Calculated properties

Task: estimate the r²SCAN+rVV10 result for monoclinic AsIF3 (#7).
Answer: arsenic 4s occupation number per atom 1.5, centroid of the occupied As 4s PDOS (EF = 0) -7.77 eV, arsenic 4p occupation number per atom 1.4, centroid of the occupied As 4p PDOS (EF = 0) -5.46 eV, iodine 5p occupation number per atom 4.9 and centroid of the occupied I 5p PDOS (EF = 0) -2.27 eV

Task: estimate the r²SCAN result for tetragonal ZrNiBC (#129).
Answer: zirconium 4d occupation number per atom 2.8, centroid of the occupied Zr 4d PDOS (EF = 0) -3.95 eV, nickel 3d occupation number per atom 8.8, centroid of the occupied Ni 3d PDOS (EF = 0) -2.71 eV, boron 2p occupation number per atom 2.6 and centroid of the occupied B 2p PDOS (EF = 0) -5.11 eV

Q: What does r²SCAN give for hexagonal Nb2AuGa3 (#194)?
A: The gallium 4p occupation number per atom is 2.3 and the centroid of the occupied Ga 4p PDOS (EF = 0) is -4.54 eV.

Q: What does r²SCAN+U give for rhombohedral Ba4NdMn3O12 (#166)?
A: The oxygen 2p occupation number per atom is 5.1 and the centroid of the occupied O 2p PDOS (EF = 0) is -1.96 eV.

Q: What does r²SCAN give for Na2MnSn2S6 (C2/m)?
A: The manganese 3d occupation number per atom is 5.3, the centroid of the occupied Mn 3d PDOS (E_VBM = 0) is -2.63 eV, the tin 5s occupation number per atom is 1.2, the centroid of the occupied Sn 5s PDOS (E_VBM = 0) is -8.44 eV, the tin 5p occupation number per atom is 2.0 and the sulfur 3p occupation number per atom is 4.8.

Q: What does r²SCAN give for Li2GeAs2 (P21/c)?
A: The germanium 4s occupation number per atom is 1.3, the centroid of the occupied Ge 4s PDOS (E_VBM = 0) is -9.28 eV, the germanium 4p occupation number per atom is 2.5, the arsenic 4s occupation number per atom is 1.6, the centroid of the occupied As 4s PDOS (E_VBM = 0) is -10.34 eV and the arsenic 4p occupation number per atom is 4.0.

Task: estimate the r²SCAN result for Hf6BP2 (P-62m).
Answer: hafnium 5d occupation number per atom 3.1, centroid of the occupied Hf 5d PDOS (EF = 0) -2.35 eV, boron 2p occupation number per atom 2.6, centroid of the occupied B 2p PDOS (EF = 0) -2.84 eV, phosphorus 3p occupation number per atom 3.7 and centroid of the occupied P 3p PDOS (EF = 0) -4.47 eV

Q: What does r²SCAN give for rhombohedral Sr4Th3ZrN8 (#166)?
A: The thorium 6d occupation number per atom is 1.8, the centroid of the occupied Th 6d PDOS (E_VBM = 0) is -2.26 eV, the thorium 5f occupation number per atom is 0.7, the centroid of the occupied Th 5f PDOS (E_VBM = 0) is -1.40 eV, the zirconium 4d occupation number per atom is 2.1 and the centroid of the occupied Zr 4d PDOS (E_VBM = 0) is -2.17 eV.

Q: What does r²SCAN give for orthorhombic LaYIn4 (#44)?
A: The indium 5s occupation number per atom is 1.0, the centroid of the occupied In 5s PDOS (EF = 0) is -5.90 eV, the indium 5p occupation number per atom is 2.1 and the centroid of the occupied In 5p PDOS (EF = 0) is -2.63 eV.

Task: estimate the r²SCAN+rVV10 result for FrLaMnTe3 (Cmcm).
Answer: lanthanum 5d occupation number per atom 1.9, lanthanum 4f occupation number per atom 0.2, centroid of the occupied La 4f PDOS (E_VBM = 0) -0.74 eV, manganese 3d occupation number per atom 5.4, centroid of the occupied Mn 3d PDOS (E_VBM = 0) -2.80 eV and tellurium 5s occupation number per atom 1.8

Q: What does r²SCAN give for orthorhombic Co3Al (#63)?
A: The cobalt 3d occupation number per atom is 7.8, the centroid of the occupied Co 3d PDOS (EF = 0) is -2.96 eV, the aluminum 3p occupation number per atom is 2.7 and the centroid of the occupied Al 3p PDOS (EF = 0) is -4.33 eV.

Task: estimate the r²SCAN result for hexagonal ZrMn6Sn6 (#191).
Answer: zirconium 4d occupation number per atom 3.3, centroid of the occupied Zr 4d PDOS (EF = 0) -1.79 eV, manganese 3d occupation number per atom 5.7, centroid of the occupied Mn 3d PDOS (EF = 0) -2.79 eV, tin 5s occupation number per atom 1.5 and centroid of the occupied Sn 5s PDOS (EF = 0) -7.77 eV

Q: What does r²SCAN+rVV10 give for orthorhombic NH4PO2F2 (#62)?
A: The nitrogen 2p occupation number per atom is 4.2, the centroid of the occupied N 2p PDOS (E_VBM = 0) is -6.16 eV, the hydrogen 1s occupation number per atom is 0.4, the centroid of the occupied H 1s PDOS (E_VBM = 0) is -6.33 eV, the phosphorus 3p occupation number per atom is 1.1 and the centroid of the occupied P 3p PDOS (E_VBM = 0) is -4.59 eV.

Task: estimate the r²SCAN+rVV10 result for triclinic C16H15N3O5 (#2).
Answer: nitrogen 2p occupation number per atom 3.1 and centroid of the occupied N 2p PDOS (E_VBM = 0) -5.48 eV

Q: What does r²SCAN give for tetragonal Rb2AcTa2O7 (#139)?
A: The rubidium 4p occupation number per atom is 5.9, the centroid of the occupied Rb 4p PDOS (EF = 0) is -13.57 eV, the actinium 6d occupation number per atom is 1.0, the centroid of the occupied Ac 6d PDOS (EF = 0) is -7.04 eV, the actinium 5f occupation number per atom is 0.4 and the centroid of the occupied Ac 5f PDOS (EF = 0) is -6.48 eV.

Task: estimate the r²SCAN result for orthorhombic Fe4Ni3Pt (#51).
Answer: iron 3d occupation number per atom 6.7, centroid of the occupied Fe 3d PDOS (EF = 0) -3.01 eV, nickel 3d occupation number per atom 8.8, centroid of the occupied Ni 3d PDOS (EF = 0) -2.20 eV, platinum 5d occupation number per atom 9.0 and centroid of the occupied Pt 5d PDOS (EF = 0) -4.16 eV